M-phase (P21/c) Hf<sub>0.5</sub>Zr<sub>0.5</sub>O<sub>2</sub> (111) film with 3 layers of metal ions and vacuum on both sides, Hf and Zr on alternating planes, each surface covered with 4 H<sub>2</sub>O per 49 Å² cell
functional: HSE06 on r2SCAN+rVV10 geometries
remark: the same calculation in r2SCAN+rVV10 missed its lab check
surface energy (mean of both faces, relative to the crystal and free H2O at 0 K): -0.1 J/m2
energy change from the bare film (per H2O taken up, negative if favorable): -1.037 eV